Computed values

Hf2TiSnB4 [R-3m, no. 166] by PBEsol → theoretical density 9.76 g cm⁻³, E_compound − E_competing phases 66 meV/atom, N(EF) 0.29 per eV per atom
gallium(III) nitride [P6_3mc, no. 186] by r2SCAN → V/N 16.9 Å^3/atom